First-principles data

We ran r2SCAN+U on NpZnO4 in Cmmm and found that its formation energy relative to the convex hull is 0.0 meV per atom and its ρ_calc is 8.23 g/cm3.
When Zn3Mn3(AsO4)4 in P21/c is calculated with HSE06, the calculated minimum direct band gap is 3.19 eV.
We ran r2SCAN+rVV10 on Zn2Cs2S3 in C2/m and found that its formation energy relative to the convex hull is 53 meV per atom, its E_coh is 3.19 eV per atom and its ρ_calc is 4.36 g/cm3.
We ran r2SCAN on MnNi5Ge in P4/mmm and found that its net spin moment is 0.73 μB per atom.